formula	symmetry	system	functional	result
triclinic C10H2CuF12O4	P-1	at 4 GPa	PBEsol+DMFT	largest lasting moment of a d shell in the paramagnet 0.829 μB; largest instantaneous moment of a d shell 0.931 μB
orthorhombic Nb2Fe7	Fmmm	-	GGA-PBEsol	density 8.761 g/cm³; mean distance to the nearest neighbour 2.365 Å; lattice constant a 4.535 Å; lattice constant b 8.250 Å; lattice constant c 11.69 Å; mean distance from the Nb site to its 16 nearest neighbours 2.817 Å